DFT results

Compound, System, Functional, Result
gaseous Mo(CO)3(PMe3), name: tricarbonyl(trimethylphosphine)molybdenum, ωB97M-V//ωB97X-D3(BJ), Mo 5s share of the extra electron's orbital in the relaxed anion 22 %; C 2p share of the extra electron's orbital in the relaxed anion 21 %; Mo 4d share of the extra electron's orbital in the relaxed anion 20 %; C 2s share of the extra electron's orbital in the relaxed anion 7 %; O 2p share of the extra electron's orbital in the relaxed anion 6 %; P 3p share of the extra electron's orbital in the relaxed anion 6 %
gaseous MoCl(PMe3), name: chloro(trimethylphosphine)molybdenum, ωB97M-V//ωB97X-D3(BJ), Mo 5s share of the extra electron's orbital in the relaxed anion 59 %; Mo 4d share of the extra electron's orbital in the relaxed anion 33 %; share of the extra electron's orbital in the relaxed anion that lies outside the free atoms' occupied shells 6 %; root-mean-square radius of the extra electron's orbital in the relaxed anion 2.7 Å
gaseous Mo(NMe2)2, name: bis(dimethylamido)molybdenum, ωB97M-V//ωB97X-D3(BJ), Mo 5s share of the extra electron's orbital in the relaxed anion 65 %; Mo 4d share of the extra electron's orbital in the relaxed anion 26 %; root-mean-square radius of the extra electron's orbital in the relaxed anion 2.6 Å
gaseous MoO(NMe2), name: (dimethylamido)oxomolybdenum, ωB97M-V//ωB97X-D3(BJ), Mo 5s share of the extra electron's orbital in the relaxed anion 61 %; Mo 4d share of the extra electron's orbital in the relaxed anion 28 %; O 2p share of the extra electron's orbital in the relaxed anion 4 %; share of the extra electron's orbital in the relaxed anion that lies outside the free atoms' occupied shells 5 %; root-mean-square radius of the extra electron's orbital in the relaxed anion 2.2 Å